| crystal | space group | method | transverse wave speed cT in a polycrystalline solid [km/s] | elastic-constant Debye temperature TD [K] |
|---|---|---|---|---|
| Ba2CPNBr2 | Cm | DFT (PBEsol) | 1.476 | 160.8 |
| CrPd2Au | P4/mmm, #123 | r2SCAN meta-GGA | 2.193 | 294.0 |